Computed values

Compound & Symmetry & System & Theory & Shortest F-Rh distance [Å] & Distance of F from the nearest ideal Rh site (a vacated one) [Å] \\
\hline
Rh & Fm3̄m, cubic & F at a vacancy trap site, F coordinated by 9 Rh & DFT (r2SCAN) & 2.35 & 0.49 \\